Simulation summary

r2SCAN run on Sr2HfTiO6 (space group I4/m, #87), neutral vacancy on the titanium sublattice (VTi), 40-atom host supercell finished: total magnetic moment per cell = 4 μB, largest single-site spin moment (m_max) = 0.470 μB
PBE run on CdHgAsI (space group R3m, #160), neutral vacancy on the mercury sublattice (VHg), 28-atom host supercell (remark: doubtful: the moment doesn't fit the electron count, so bands are partly filled on this k-mesh) finished: total magnetic moment per cell = 0.999 μB, largest single-site spin moment (m_max) = 0.392 μB
r2SCAN run on Pb2HfTiO6 (space group Pmm2, #25), chlorine-on-oxygen substitution (ClO) (next to 1 Hf and 1 Ti), Cl doping level: 8.33% finished: total magnetic moment per cell = 1 μB, largest single-site spin moment (m_max) = 0.701 μB
PBE run on Mg2CdZnO4 (space group P4mm), Au substituting for Zn, 1 in 4 (remark: doubtful) finished: total magnetic moment per cell = 0.232 μB, largest single-site spin moment (m_max) = 0.093 μB
PBEsol run on NaCrSe2 (space group R-3m, #166), magnesium-on-chromium substitution (MgCr), Mg doping level: 14.3% finished: total magnetic moment per cell = 17 μB, largest single-site spin moment (m_max) = 2.907 μB
PBE run on corderoite (Hg3S2Cl2), selenium-on-chlorine substitution (SeCl), Se doping level: 12.5% finished: total magnetic moment per cell = 1 μB, largest single-site spin moment (m_max) = 0.469 μB
LDA run on α-HfNBr, neutral vacancy on the hafnium sublattice (VHf), 24-atom host supercell finished: total magnetic moment per cell = 0.002 μB, largest single-site spin moment (m_max) = 0.002 μB
PBEsol run on SnSi3C4 (space group P3m1, #156), bismuth-on-tin substitution (BiSn), 1-in-4 replacement (remark: doubtful) finished: total magnetic moment per cell = 0.373 μB, largest single-site spin moment (m_max) = 0.088 μB
LDA run on ReAg2Cl6 (space group R-3), Cd substituting for Ag, 12.5% Cd (remark: doubtful: the moment doesn't fit the electron count, so bands are partly filled on this k-mesh) finished: total magnetic moment per cell = 5.141 μB, largest single-site spin moment (m_max) = 1.820 μB
PBEsol run on ZrSiO4 (space group C2, #5), gallium-on-silicon substitution (GaSi), Ga doping level: 16.7% finished: total magnetic moment per cell = 1 μB, largest single-site spin moment (m_max) = 0.367 μB
PBEsol run on HfZr3O8 (space group I-42m, #121), neutral fluorine at an interstitial site (F_{i}), 24-atom host supercell finished: total magnetic moment per cell = 1 μB, largest single-site spin moment (m_max) = 0.314 μB
revPBE+D3(BJ) run on buetschliite (K2CaC2O6), strontium-on-potassium substitution (SrK), Sr doping level: 25% finished: total magnetic moment per cell = 1 μB, largest single-site spin moment (m_max) = 0.105 μB
LDA run on monoclinic NaOH (space group P21/m), Cl substituting for O, 1 in 8 (remark: doubtful) finished: total magnetic moment per cell = 0.098 μB, largest single-site spin moment (m_max) = 0.002 μB
r2SCAN run on GaAlAsSb (space group R3m, #160), neutral vacancy on the aluminum sublattice (VAl), biaxially strained by +0.8% in the (0001) plane (ordered-cell indices), supercell of 28 atoms (remark: doubtful: the moment doesn't fit the electron count, so bands are partly filled on this k-mesh) finished: total magnetic moment per cell = 0.756 μB, largest single-site spin moment (m_max) = 0.160 μB
r2SCAN run on Al4P3As (space group I-42m), Sn substituting for As, under -0.5% of biaxial strain in the (001) plane, 1 in 4 (remark: doubtful) finished: total magnetic moment per cell = 0.333 μB, largest single-site spin moment (m_max) = 0.133 μB
PBE run on CdZn2S3 (space group R3, #146), phosphorus-on-sulfur substitution (PS) (site 4 of 4), 1-in-12 replacement (remark: doubtful) finished: total magnetic moment per cell = 0.483 μB, largest single-site spin moment (m_max) = 0.100 μB
revPBE run on Ba2HfZrO6 (space group P4/mmm, #123), potassium-on-barium substitution (KBa), K doping level: 25% (remark: doubtful: the moment doesn't fit the electron count, so bands are partly filled on this k-mesh) finished: total magnetic moment per cell = 0.671 μB, largest single-site spin moment (m_max) = 0.062 μB
HSE06 run on InGa3Te4 (space group P3m1), As substituting for Te (site 1 of 4), 25% As (remark: doubtful) finished: total magnetic moment per cell = 0.125 μB, largest single-site spin moment (m_max) = 0.066 μB
rev-vdW-DF2 run on Ge2Y2Te5 (space group P-3m1, #164), neutral interstitial yttrium (Y_{i}), 36-atom host supercell (remark: doubtful) finished: total magnetic moment per cell = 0.130 μB, largest single-site spin moment (m_max) = 0.023 μB
PBE run on Al2SeS, As substituting for Se in a sheet, 1 in 9 (remark: doubtful) finished: total magnetic moment per cell = 1 μB
LDA run on Mg3ZnO4 (space group R-3m), neutral Mg vacancy (site 1 of 2), 32-atom cell (remark: doubtful: the moment doesn't fit the electron count, so bands are partly filled on this k-mesh) finished: total magnetic moment per cell = 1.698 μB, largest single-site spin moment (m_max) = 0.162 μB
PBEsol run on Sc3InN4 (space group P4/mmm, #123), carbon-on-nitrogen substitution (CN) (next to 1 In and 5 Sc), 1-in-16 replacement (remark: doubtful: the moment doesn't fit the electron count, so bands are partly filled on this k-mesh) finished: total magnetic moment per cell = 0.673 μB, largest single-site spin moment (m_max) = 0.175 μB
r2SCAN run on TiSiC2 (space group P3m1, #156), aluminum-on-silicon substitution (AlSi) (site 4 of 4), 1-in-12 replacement (remark: doubtful) finished: total magnetic moment per cell = 0.359 μB, largest single-site spin moment (m_max) = 0.034 μB
PBEsol run on beta-Si3N4, carbon-on-nitrogen substitution (CN) (site 1 of 2), C doping level: 3.12% finished: total magnetic moment per cell = 1 μB, largest single-site spin moment (m_max) = 0.347 μB